Simulation summary

crystal, space group, case, method, remark, substitution energy E_sub [eV]
stannite Cu2HgGeS4, I-42m, "Te substituting for S, 1 in 16", DFT-PBEsol, -, 0.87
Y2MnIr4Si3, #115, "Y-site La, site fraction 1/8", DFT-PBEsol, not the ground state, 0.38
LiBa2AlS4, #11, "S-site P (site 1 of 3), site fraction 1/16", SevenNet-0 (machine-learned potential), -, 2.19
Cr3Si-type Mo3Pt, -, "Pt-site Ni, site fraction 1/8", MACE-MPA-0 (machine-learned potential), -, 0.77
Ta2Al, #141, "Ta-site Ti (next to 6 Al and 6 Ta), site fraction 1/16", r²SCAN+SOC, doubtful: it includes the strain energy of another functional's geometry, -0.26
Ba2CuGa7, C222, "Sn substituting for Ga (site 1 of 5), 1 in 21", DFT-PBEsol, -, 0.12
PtS, P42/mmc, "Rh substituting for Pt, 1 in 16", DFT-PBEsol, doubtful: it includes the strain energy of another functional's geometry, 0.46
NaAg2BiBr6, R3, "Ca substituting for Na, 1 in 4", WC, doubtful: it includes the strain energy of another functional's geometry, -0.59
Fe4Al3B2, #123, "Fe-site Pt (14-fold site), site fraction 1/16", DFT-HSE06, -, -1.63
La4Ag3Zn, #123, "Zn-site In, site fraction 1/4", DFT-r2SCAN, -, -0.57
LiGeBiTe3, #156, "Bi-site Sb, site fraction 1/4", DFT-PBEsol, -, 0.25
discandium trisulfide (Sc2S3), #70, "S-site Te (site 1 of 2), site fraction 1/24", DFT-HSE06, doubtful: it includes the strain energy of another functional's geometry, 1.53